Calculated properties

r2SCAN+rVV10 gives an isolated slab with 8 metal-atom layers built from bulk P21/c ZrO2 in the (001) orientation (bare surfaces) (remark: the same calculation in HSE06 missed its lab check; the k-mesh can miss a band edge) an ionisation potential from the bulk valence band maximum averaged over the two faces of 7.60 eV.